DFT results

At the r²SCAN+U level, NiAl2GeO6 in R3 (remark: the magnetic order is undecided) shows an energy change from FM to the most stable non-FM ordering of 0.0 meV per magnetic atom.

According to r2SCAN, Na₂BiCu₄O₈ in Ibam has an energy change from FM to the most stable non-FM ordering of -5 meV per magnetic atom.

According to r²SCAN+U, Ni₁₉FeO₂₀ in C2/m has an energy change from FM to the most stable non-FM ordering of -106 meV per magnetic atom.

According to r2SCAN, Y₂CoIn in P4/mmm has an energy change from FM to the most stable non-FM ordering of 4 meV per magnetic atom.

At the r²SCAN+U+rVV10 level, Co₆O₇ in C2/m shows an energy change from FM to the most stable non-FM ordering of -138 meV per magnetic atom.